DFT results

| crystal | case | method | remark | log10(net TOF / s⁻¹) at 250 °C, without competing reactions | log10(net TOF / s⁻¹) at 400 °C, without competing reactions | log10(net TOF / s⁻¹) at 550 °C, without competing reactions |
|---|---|---|---|---|---|---|
| clean (110) surface of molybdenum | reaction MoO2Cl2 → MoOCl2* + O* at a full inhibitor layer of hexanethiol (bound by HexSH → C6H13S* + ½ H2; 5.9 per nm²), less one molecule per cell,, 1.54 nm² slab cell, gas phase at 10 Pa | transition-state theory on r2SCAN+rVV10 | not checked against measurements; from a constrained structure, not a true saddle; the adsorbed precursor is ionized, so this holds only at about one per cell; the inhibitors move aside, over an unknown barrier; the reference layer relaxed to a lower form; the top may be a constrained point on the way into the layer; with estimated vibrations | 1.9 | 1.4 | 1.1 |